DFT results

| compound | case | functional | kinetic energy of AlBr along the surface normal at t = 249.22 fs [eV] | kinetic energy of AlBr along the surface normal at t = 331.03 fs [eV] | kinetic energy of AlBr along the surface normal at t = 416.74 fs [eV] |
|---|---|---|---|---|---|
| clean Al(111) surface after addition of 4.8 Br/nm² | recoil ejection of AlBr from the surface, kick along the outward normal to the group AlBr as a whole with ligands that it shared with its neighbours, which has 7 Al-Al and 1 Br-Al bonds to the surface and whose Al lies 3.38 Å below the highest atom, 0.83 nm² cell at 0 K, one trajectory after a recoil of 3.276 eV | r²SCAN molecular dynamics | 0.27 | 0.18 | 0.16 |